Computed values

Ta on Al's site in zinc-blende AlAs [F-43m] (charge +2, no free-carrier scattering, 1e20 defects/cm³) was studied in r2SCAN + T-matrix and Boltzmann transport (remark: this method missed its lab check on dopants that give free carriers; the defect's scattering is probably a little low), where its average phonon-defect scattering rate at 0.5 THz equals 0.10 ns⁻¹, its average phonon-defect scattering rate at 1 THz equals 2.3 ns⁻¹, its average phonon-defect scattering rate at 1.5 THz equals 29 ns⁻¹, its average phonon-defect scattering rate at 2 THz equals 210 ns⁻¹, its average phonon-defect scattering rate at 3 THz equals 85 ns⁻¹ and its average phonon-defect scattering rate at 4 THz equals 81 ns⁻¹.
S_As in cubic boron arsenide [F-43m, cubic] (1 × 10²⁰ cm⁻³ neutral defects, each with 1 unpaired spin) was studied in r2SCAN + T-matrix and Boltzmann transport (remark: this method missed its lab check; leaves out scattering by the defect's spin or reorientation), where its average phonon-defect scattering rate at 1.5 THz equals 0.35 ns⁻¹, its average phonon-defect scattering rate at 2 THz equals 1.1 ns⁻¹, its average phonon-defect scattering rate at 3 THz equals 7.0 ns⁻¹, its average phonon-defect scattering rate at 4 THz equals 27 ns⁻¹, its average phonon-defect scattering rate at 6 THz equals 41 ns⁻¹ and its average phonon-defect scattering rate at 8 THz equals 51 ns⁻¹.
Within PBEsol (partly with r2SCAN force constants) + T-matrix and Boltzmann transport, Br on O's site in beta-Ga2O3 [C2/m] (threefold (two octahedral Ga neighbors) O site, charge +1, no free-carrier scattering, 1e20 defects/cm³) (remark: the same calculation in r2SCAN missed its lab check on dopants that give free carriers; the defect's scattering is probably a little low) is found to have an average phonon-defect scattering rate at 1.5 THz of 3.7 ns⁻¹, an average phonon-defect scattering rate at 2 THz of 32 ns⁻¹, an average phonon-defect scattering rate at 3 THz of 54 ns⁻¹, an average phonon-defect scattering rate at 4 THz of 96 ns⁻¹ and an average phonon-defect scattering rate at 6 THz of 100 ns⁻¹.
Within PBEsol (partly with r2SCAN force constants) + T-matrix and Boltzmann transport, V on In's site in ZnInGaO4 [R3m] (ordered model, charge +1, 1 unpaired electron, no free-carrier scattering, 1e20 defects/cm³) (remark: the same calculation in r2SCAN missed its lab check on dopants that give free carriers; the defect's scattering is probably a little low; leaves out scattering by the defect's spin or reorientation; the change in the bonds probably reaches beyond the atoms calculated; the real, disordered material conducts heat much less well; sensitive to a small gap between the defect's levels) is found to have an average phonon-defect scattering rate at 0.5 THz of 0.026 ns⁻¹, an average phonon-defect scattering rate at 1 THz of 0.41 ns⁻¹, an average phonon-defect scattering rate at 1.5 THz of 2.3 ns⁻¹, an average phonon-defect scattering rate at 2 THz of 15 ns⁻¹, an average phonon-defect scattering rate at 3 THz of 40 ns⁻¹ and an average phonon-defect scattering rate at 4 THz of 54 ns⁻¹.
Interstitial Co in zinc-blende GaAs [F-43m] (charge +1, 2 unpaired electrons, no free-carrier scattering, 1e20 defects/cm³) was studied in HSE06 (partly with r2SCAN force constants) + T-matrix and Boltzmann transport (remark: the same calculation in r2SCAN missed its lab check on dopants that give free carriers; the defect's scattering is probably a little low; leaves out scattering by the defect's spin or reorientation), where its average phonon-defect scattering rate at 0.5 THz equals 0.011 ns⁻¹, its average phonon-defect scattering rate at 1 THz equals 0.23 ns⁻¹, its average phonon-defect scattering rate at 1.5 THz equals 2.0 ns⁻¹, its average phonon-defect scattering rate at 2 THz equals 12 ns⁻¹, its average phonon-defect scattering rate at 3 THz equals 22 ns⁻¹ and its average phonon-defect scattering rate at 4 THz equals 6.4 ns⁻¹.
Within PBEsol (partly with r2SCAN force constants) + T-matrix and Boltzmann transport, Cuᵢ in C (carbon) [Fd-3m, cubic] (defect charge -2, spin moment 1 μB, 1×10²⁰ defects per cm³, phonon-electron scattering not included) (remark: the same calculation in r2SCAN missed its lab check on dopants that give free carriers; leaves out scattering by the defect's spin or reorientation; from a small supercell, whose images affect the defect strongly) is found to have an average phonon-defect scattering rate at 4 THz of 5.5 ns⁻¹, an average phonon-defect scattering rate at 6 THz of 42 ns⁻¹, an average phonon-defect scattering rate at 8 THz of 410 ns⁻¹, an average phonon-defect scattering rate at 12 THz of 140 ns⁻¹, an average phonon-defect scattering rate at 16 THz of 200 ns⁻¹ and an average phonon-defect scattering rate at 24 THz of 200 ns⁻¹.